Calculated properties

p(2×2)-O/Ir(111) (0.25 ML, fcc hollow), surface Ir atom (bonded to 9 Ir, and to O of the adsorbate; 1.2 Å below the adsorbate-free surface's top heavy atom; Ir-Ir 2.66 to 2.75 Å, Ir-adsorbate O 2.05 Å) beside reacted acetic acid (split into C2H3O (on Ir and O) and OH (on Ir)), at a coverage of 0.98/nm²
functional: r²SCAN on r²SCAN+rVV10 geometries
remark: other products may be lower
ground-state Bader charge of Ir: 0.22 e
final-state Bader charge of Ir, including the core-hole charge: 0.04 e